Compound	Symmetry	System	Method	Remark	Result
dissociation of adsorbed CH2 into adsorbed CH and H on the Al/Ni-terminated NiAl(110) surface	-	-	r2SCAN+rVV10//rev-vdW-DF2	the same calculation in rev-vdW-DF2 missed its lab check	forward activation barrier from the adsorbed reactant 0.27 eV
Si0.5Ge0.5(100)-(2×1), with one H on each dimer atom	-	C atom (in C2H5Zn; bonded to 3 H and C) of reacted ZnEt2 (split into C2H5Zn (on Ge) and C2H5 (on Si)), coverage 0.82 per nm²	HSE06 ΔSCF on r2SCAN+rVV10 geometries	not checked against measurements; one random arrangement of the alloy; other products may be lower	core-level C 1s binding-energy shift (relative to C bonded to 3 H and C in gaseous ZnEt2) -0.65 eV
reaction cyclo[CH(SiCl3)CHCHCHCH]* → cyclo[CH(SiCl2)CHCHCHCH]* + Cl* on Si-terminated Mo3Si(110)	-	-	rev-vdW-DF2	this method missed its lab check; DFT didn't follow the whole path	forward activation barrier from the adsorbed reactant 0.66 eV; saddle-point energy with respect to the gaseous reactant -0.17 eV
HfZrO4	P21	Y on Zr's site, an ordered alloy, with the pure elements as reservoirs	r2SCAN with HSE06 band edges	not checked against measurements	formation energy for EF in the middle of the band gap 0.49 eV; lowest-formation-energy charge state at midgap -1 e
amorphous In-Ga-Zn oxide (In:Ga:Zn = 2:1:2)	-	O atom (bonded to 2 In and 2 Zn; 2.78 Å from the defect) at an O vacancy (charge 0; the missing O was bonded to 1 In and 3 Zn; nearest metals Zn at 1.5 Å, Zn at 1.6 Å, In at 2.0 Å, Zn at 3.1 Å and Ga at 3.6 Å)	r2SCAN	such values missed their lab check; a learned potential made the glass	¹⁷O C_Q -2.95 MHz; quadrupolar asymmetry 0.43
layered hexagonal phase of Al0.75Sc0.25N with a gadolinium cation fraction of 8.33%, constrained to stay flat	-	zero external stress, random alloy modelled by one Al32Sc12Gd4N48 SQS	PBEsol	the same calculation in HSE06 missed its lab check; 4f levels left out	calculated band gap Eg (counting any defect levels) 1.48 eV
Hf	P63/mmc	N(i) defect, energetically preferred site, N with 6 neighboring Hf, referenced to N2 gas	RPBE on rescaled r2SCAN geometries	the same calculation in r2SCAN missed its lab check on heats of solution	energy of solution ΔE_sol (ZPE not included) -3.42 eV; solution energy E_sol with r²SCAN ZPE -3.40 eV
Mg-for-Ga substitution at the (10-10) 180° domain wall of wurtzite-structure GaN	-	IDB* (zigzag) domain wall, total defect charge q = -1, one per 99 Å² of wall area, no bowing or kinks during wall motion	r2SCAN+rVV10	not checked against measurements	domain-wall motion barrier without the defect, for the same wall area 3.439 eV
polar orthorhombic (Pca21) Hf0.5Zr0.5O2 with Sr on 3.12% of the cation sites and compensating vacancies on 1.56% of the O sites	-	(111) film, +3% biaxial strain, Zr16Hf15SrO63 SQS cell, single domain, axis 1 = long axis, axis 3 ∥ P (fluorite reference)	r2SCAN	not checked against measurements	elastic stiffness constant C11 152 GPa; elastic stiffness constant C22 335 GPa; elastic stiffness constant C33 340 GPa; elastic stiffness constant C23 90 GPa; elastic stiffness constant C13 23 GPa; elastic stiffness constant C12 48 GPa
aminated monoclinic HfO2(001) (bridging NH2: 3.8 nm⁻², bridging OH: 3.8 nm⁻²)	-	surface Hf atom (bonded to 6 O, and to O of the adsorbate; 1.6 Å below the adsorbate-free surface's top heavy atom) beside reacted acetylacetone (enol) (split into C5H7O2 (on Hf) and H (on N)), at a coverage of 0.95/nm²	HSE06 ΔSCF on r2SCAN+rVV10 geometries	its lab check passed, but had no case like this; the surface is metastable, as it has a lower form; other products may be lower; less sure for a transition metal in a compound	Hf 4f7/2 core-level shift with respect to the substrate line 0.09 eV
bare Cu2O(111)	-	ordered monolayer of the phosphonic acid C11H25O4P (R-PO(OH)2 → RPO3H* + H*, R = 11-hydroxyundecyl, H* on a surface anion), 3.23 molecules per nm², 1 per cell	r2SCAN+rVV10 on rev-vdW-DF2 geometries	not checked against measurements; a non-stoichiometric surface may be more stable; includes a rearrangement of the surface	per-molecule reaction energy ΔEr (from the uncoated surface and gaseous reactant, ΔEr < 0 favorable) -3.18 eV
rutile TiO2	-	Sr(Ti) defect	DD-RSH-CAM	-	(0/-) acceptor level above the valence band 0.35 eV; (0/-) acceptor level below the conduction band 3.73 eV; (-/2-) double acceptor level above the valence band 1.01 eV; (-/2-) double acceptor level below the conduction band 3.07 eV
reaction H2O2 + SiF2(OH)(SiH3) → H2O + SiF2(OH)(OSiH3) in aqueous solution	-	undissociated solutes at 1 mol L⁻¹ in pure water, no explicit solvent molecules	LC-ωPBE-D3(BJ)/SMD//B3LYP-D4	checked against only a few measurements	ΔrG(25 °C) -526.9 kJ mol⁻¹
reactant complex of the gas-phase ligand exchange Rh(cod)Cp + AlH3 → RhH(cod) + AlH2Cp	-	singlet; cod: 1,5-cyclooctadiene	PBE0-D3(BJ)//ωB97X-D3(BJ)	not checked against measurements	relative enthalpy at 298 K (vs. separated reactants) -55.2 kJ mol⁻¹
MoP	P-6m2	V_Mo–H complex, H adjacent to 2 Mo, relative to the vacancy-free host and H2 gas, pure Mo as reservoir for the removed Mo	r2SCAN+rVV10 on rescaled r2SCAN geometries	not checked against measurements	energy of solution ΔE_sol (ZPE not included) 2.38 eV; solution energy E_sol with r²SCAN ZPE 2.43 eV
oxygen vacancy in low-density amorphous InGaZnO4 (5.24 g/cm³)	-	number of atoms: 168, sample index: 1, Fermi level: CBM, reference: ½O2	r2SCAN	a learned potential made the glass; not checked against measurements; corrected for the glass's own relaxation	formation energy of the most stable site plus percolation barrier for migration, charge +2 3.74 eV